Computed values

Within PBEsol, SnHgBa [No. 187] is found to have a bulk modulus of 37 GPa.
Al3Cu2Mo3 [No. 156] was studied in HSE06, where its calculated band gap equals 0.00 eV.
Within PBEsol, CoAu2CuSn2 [Immm] (+0.75% uniaxial strain along [100]) (remark: not the ground state) is found to have a density of states within about 0.2 eV of the Fermi level of 0.640 states/eV per atom, a spin polarisation near the Fermi level of -34.58 %, a largest spin moment on one atom of 0.921 μB, an energy relative to the unstrained cell of 0.274 meV/atom and a uniaxial stress, positive in tension of 0.640 GPa.
Pd8B3C [No. 89] (at the lattice parameters of Co8B3C) was studied in SevenNet-l3i5 (machine-learned potential) (remark: without LO-TO splitting), where its highest zone-center phonon frequency equals 724 cm-1.
Within LDA, Nb6WPt [I4/mmm] (remark: doubtful: it includes the strain energy of another functional's geometry) is found to have a formation energy of -0.14 eV/atom.
Within HLE17, AuZr [No. 51] is found to have a density of states within about 0.2 eV of the Fermi level of 1.116 states/eV per atom and a mean Fermi velocity of 3.349 10⁵ m/s.
Zn3Cd3S4Se2 [No. 156] was studied in r2SCAN, where its formation energy equals -0.85 eV/atom.
NiIrSi [No. 131] was studied in r2SCAN+rVV10, where its formation energy equals -0.52 eV/atom.
Within r2SCAN+D3(BJ)-ATM, stannite-type CdCu2SiTe4 ((110) in-plane biaxial strain of +2%) is found to have a volume of 28.3 Å³/atom.
W3Si5Ge [No. 5] was studied in HSE06, where its calculated band gap equals 0.37 eV.
HgIn2Se2 [R-3m] was studied in PET-OMAD-S (machine-learned potential) (remark: doubtful: it relaxed to a cell whose proportions differ from the given one's by over 8%), where its lowest optical phonon at the zone centre (negative if imaginary) equals 18.51 cm⁻¹.
ordered Ta1.5Nb0.5W3Ni [No. 71] (at the lattice parameters of Ta3W6NbMo2) was studied in r2SCAN (remark: without LO-TO splitting), where its highest zone-center phonon frequency equals 235 cm-1.
Al2Pt2LaB [No. 123] was studied in HSE06 (remark: doubtful: it includes the strain energy of another functional's geometry), where its formation energy equals -0.80 eV/atom.
Al4NbSc [No. 216] was studied in PBEsol (remark: without LO-TO splitting), where its highest zone-center phonon frequency equals 525 cm-1.
Within PBEsol, ordered In0.5Al0.5P0.5Sb0.5 [No. 26] is found to have a formation energy of -0.22 eV/atom.
Within HSE06, Ga2SiSe [No. 122] is found to have a calculated band gap of 1.74 eV.